First-principles data

With r2SCAN+rVV10, we obtain for Br6GaLiRb2 (Fm-3m) an energy offset between the first and second valence bands of 0.00 eV.

Calculations on Mg3Si4Sr2 (C2/m) with r2SCAN meta-GGA yield an unscreened Drude plasma frequency ħω_p of 1.94 eV, a smallest principal Drude plasma energy ħω_p of 1.41 eV, a lowest plasmon frequency of 13.35 eV, a solar-weighted absorptance of an optically thick sample of 56 %, a visible light transmittance of a 10 nm film of 27 % and a width of the photon-energy range with hyperbolic dispersion of 0.00 eV.

With r2SCAN meta-GGA, we obtain for the 155Gd Mössbauer spectrum of Gd2Te4SO14 (P-1) a ⟨δ⟩ relative to the SmPd3 source of 0.58 mm/s.

Calculations on KNa4CuO2Se (P4/mmm) with r2SCAN meta-GGA yield an energy offset between the first and second valence bands of 0.00 eV.